Within r2SCAN+rVV10 with independent particles and HSE06's gap, Li1 O2 Sb1 (space group C2/c, #15) is found to have a high-frequency dielectric constant ε∞ in the independent-particle approximation of 4.06, a Vd of 15.2, a polarization-dependent absorption edge shift of 0.62 eV, a theoretical maximum solar cell efficiency for a film 500 nm thick of 2.6 % and an α(589 nm) of 0.00 per μm.

Bi1 N1 Sr3 (space group Pm-3m, #221) was studied in r2SCAN's bands fitted to HSE06's (with spin-orbit coupling), where its HSE06+SOC band gap of the bands used equals 0.58 eV.